DFT results

| crystal | space group | system | theory | result |
|---|---|---|---|---|
| ZrPdGe | P2₁/m | neutral Zr-site vacancy (next to 5 Ge, 6 Pd and 4 Zr), 36-site supercell, all Δμ = 0 relative to the elemental phases | DFT (r2SCAN) | E_form 3.30 eV |
| ordered NbW₀.₂₅Mo₀.₇₅ | P4/mmm | Ta-on-Mo substitution (site 1 of 2), on 1 of 12 sublattice sites | DFT (PBEsol) | ΔE_sub 0.25 eV |
| MgCdHgS₃ | Imm2 | - | DFT (PBEsol) | theoretical smallest direct gap 0.992 eV |
| Sr₂SeI₂ | C2/m | - | MACE-MPA-0+D3(BJ) (machine-learned potential) | volume per atom 37.6 Å³ per atom |